{"formula": "Amm2 KNbO3(010) on P-3m1 BaMg2As2(0001)", "xc": "r2SCAN+rVV10", "work of separation W_sep [J/m^2]": 0.876, "minimum interfacial distance [Å]": 1.94, "potential step due to the interface dipole [eV]": 0.0729}
{"formula": "film of face-centered cubic Al(100) on tetragonal Ba2ZnN2(001)", "xc": "r2SCAN+rVV10 with HSE06 band edges", "remark": "this method failed a lab check: a barrier's change between two metals on one substrate", "Ec − EF at the interface [eV]": 0.886, "EF − Ev at the interface [eV]": 0.298}
{"formula": "F-43m SiGe(110) on P-4m2 Si3Ge(112) [diamond structure (110)]", "xc": "r2SCAN+rVV10 with HSE06 band edges", "valence-band offset (SiGe minus Si3Ge) [eV]": 0.215, "conduction-band offset (SiGe minus Si3Ge) [eV]": 0.399}
{"formula": "rhombohedral KNdTe2(10-14)/orthorhombic BaCl2(100)", "xc": "r2SCAN+rVV10", "work of separation W_sep [J/m^2]": 0.706, "minimum interfacial distance [Å]": 2.75, "potential step due to the interface dipole [eV]": -0.541}